{"formula": "OH-terminated amorphous SiO2 (4.1 OH nm⁻²)", "case": "reaction (O)2GaMe* + H2O → (O)2Ga(OH)* + CH4 (co-reactant's ligand exchange; following O-H* + GaMe3 → O-GaMe2* + CH4 and then O-H* + O-GaMe2* → (O)2GaMe* + CH4; the grafted Ga is bonded to two O of the surface), computational cell spanning 1.45 nm^2", "xc": "r2SCAN+rVV10", "remark": "one patch of a glass that a learned potential made", "saddle-point distance R(H···C) of the bond formed in the reaction [angstrom]": 1.42, "saddle-point distance R(Ga···O) of the bond formed in the reaction [angstrom]": 1.96, "saddle-point distance R(O···H) of the bond broken in the reaction [angstrom]": 1.28, "saddle-point distance R(Ga···C) of the bond broken in the reaction [angstrom]": 2.12, "lower limit of the transition-state imaginary vibrational frequency [cm^-1]": 1348}